LDA (VWN) run on W-Pt-Al-Cu compound W2Pt2AlCu (#11), (001)-plane biaxial strain: -3% finished: density of states within about 0.4 eV of the Fermi level = 0.465 states/eV per atom
r2SCAN+D3(BJ) run on TaMo3S7Te (#156) finished: density of states within about 0.4 eV of the Fermi level = 0.213 states/eV per atom
r2SCAN+SOC run on Ba-Ag-Au-Bi compound Ba4AgAu2Bi (#160), ordered, space group R3m, 50% unlike pairs finished: density of states within about 0.4 eV of the Fermi level = 0.570 states/eV per atom
DFT (r2SCAN) run on CeIrCoSi2 (I-4m2) finished: density of states within about 0.4 eV of the Fermi level = 1.092 states/eV per atom
DFT (r2SCAN) run on Zn3SnPb2As3Sb3 (#8) finished: density of states within about 0.4 eV of the Fermi level = 0.103 states/eV per atom, shear modulus (Hill average) = 23.43 GPa, Young's modulus (Hill average) = 60.19 GPa, Poisson's ratio (Hill average) = 0.284, longitudinal speed of sound in a polycrystal = 3.521 km/s, transverse speed of sound in a polycrystal = 1.933 km/s
DFT (PBEsol) run on V4Ru8Ga3Si (Pmmm), -3% uniaxial strain along [010] finished: density of states within about 0.4 eV of the Fermi level = 0.554 states/eV per atom, energy relative to the unstrained cell = 12.35 meV/atom, uniaxial stress, positive in tension = -10.04 GPa
DFT (r2SCAN) run on Pd2Ni (I4/mmm), no spin finished: density of states within about 0.4 eV of the Fermi level = 1.880 states/eV per atom, energy relative to the ferromagnetic start = 278.6 meV per Ni atom
hybrid DFT (HSE06) run on calcium lanthanum yttrium telluride (CaLaY2Te4) (#74), ordered, space group Imma, 62% unlike pairs finished: density of states within about 0.4 eV of the Fermi level = 0.453 states/eV per atom
BEEF-vdW run on Ru-Ag-Cu-Ni compound Ru6Ag6CuNi3 (#42) finished: density of states within about 0.4 eV of the Fermi level = 1.046 states/eV per atom
DFT (r2SCAN) run on chromium iron cobalt boride (Cr6FeCoB4) (#38), +1.6% (001) biaxial strain, out-of-plane dimension fixed finished: density of states within about 0.4 eV of the Fermi level = 0.738 states/eV per atom, energy relative to the unstrained cell = 10.31 meV/atom, mean in-plane stress, positive in tension = 11.25 GPa
optB88-vdW run on Ni2GeS4 (#227), (001)-plane biaxial strain: -3% finished: density of states within about 0.4 eV of the Fermi level = 0.668 states/eV per atom
OFR2 run on Fe-Pt-Pd compound Fe2Pt2Pd5 (#12), collinear AFM, moments changing sign from one (110) plane to the next finished: density of states within about 0.4 eV of the Fermi level = 1.022 states/eV per atom, largest spin moment on one atom = 3.206 μB
DFT (PBEsol) run on Ga2BNAs2 (#156) finished: density of states within about 0.4 eV of the Fermi level = 0.124 states/eV per atom
WC run on Nb3Si5C8 (#156), P = 8 GPa finished: density of states within about 0.4 eV of the Fermi level = 0.346 states/eV per atom
optB88-vdW run on tantalum platinum germanide (TaPtGe) (#62) finished: density of states within about 0.4 eV of the Fermi level = 0.528 states/eV per atom
DFT (PBEsol) run on Sn2CrTe2F2 (#115), (001)-plane biaxial strain: +1.5% (remark: not the ground state) finished: density of states within about 0.4 eV of the Fermi level = 0.562 states/eV per atom, largest spin moment on one atom = 3.406 μB, energy relative to the unstrained cell = 1.871 meV/atom, mean in-plane stress, positive in tension = 0.818 GPa